- theta-alumina (C2/m), point defect V_Al, charge -1, spin 1, on the Al site with 4 O at a mean 1.77 Å, about C2h symmetry, nucleus: Al with 6 O at 1.85 to 2.02 Å, 1.89 Å from the atom with the most spin, mean of 4 alike: r2SCAN on HSE06 geometries quadrupole coupling constant C_Q(²⁷Al) 3.19 MHz, net unpaired spin inside the atomic Voronoi polyhedron -0.006 electrons